{"formula": "VNiSi2", "sg": "Pnma", "xc": "DFT (r2SCAN)", "magnetic moment per atom [Bohr magnetons per atom]": 0.00}
{"formula": "LaFeSnO5", "sg": "P21/c", "xc": "r2SCAN+U+rVV10", "magnetic moment per atom [Bohr magnetons per atom]": 0.00}
{"formula": "hexagonal GaAgSc", "sg": "P63/mmc, #194", "xc": "r2SCAN+rVV10", "remark": "the magnetic order is undecided", "magnetic moment per atom [Bohr magnetons per atom]": 0.05}
{"formula": "rhombohedral RhSiSe3Cl", "sg": "R-3, #148", "xc": "r2SCAN+rVV10", "magnetic moment per atom [Bohr magnetons per atom]": 0.00}
{"formula": "CdSnBr6", "sg": "R-3", "xc": "DFT (r2SCAN)", "magnetic moment per atom [Bohr magnetons per atom]": 0.00}
{"formula": "orthorhombic YMnO5B", "sg": "Pmmn, #59", "xc": "r2SCAN+U", "magnetic moment per atom [Bohr magnetons per atom]": 0.00}
{"formula": "orthorhombic ZrSrSi", "sg": "Pmmn, #59", "xc": "DFT (r2SCAN)", "magnetic moment per atom [Bohr magnetons per atom]": 0.00}
{"formula": "rhombohedral Ni3Yb", "sg": "R-3m, #166", "xc": "DFT (r2SCAN)", "remark": "the magnetic order is undecided", "magnetic moment per atom [Bohr magnetons per atom]": 0.34, "experiment": "saturation moment per atom = 0.5 μB (probably not fully saturated)"}
{"formula": "orthorhombic MgSc2S4 (magnesium scandium sulfide)", "sg": "Cmc21, #36", "xc": "DFT (r2SCAN)", "magnetic moment per atom [Bohr magnetons per atom]": 0.00}
{"formula": "Ba2VP4", "sg": "I-42d", "xc": "DFT (r2SCAN)", "magnetic moment per atom [Bohr magnetons per atom]": 0.14}
{"formula": "hexagonal BeY2Si3", "sg": "P6/mmm, #191", "xc": "DFT (r2SCAN)", "magnetic moment per atom [Bohr magnetons per atom]": 0.00}
{"formula": "Nb2PdSn2", "sg": "Pma2", "xc": "DFT (r2SCAN)", "magnetic moment per atom [Bohr magnetons per atom]": 0.00}